Simulation summary

Formula	Space group	System	Theory	Remark	κ_ph ∥ a [W/(m K)]	Phonon thermal conductivity along b [W/(m K)]	κ_ph ∥ c [W/(m K)]
Ag4GeP10	R3m	at 600 K	r2SCAN	metallic, and in good metals electrons carry most of the heat; the lattice part leaves out scattering by electrons, so may be too high	0.97	0.97	1.0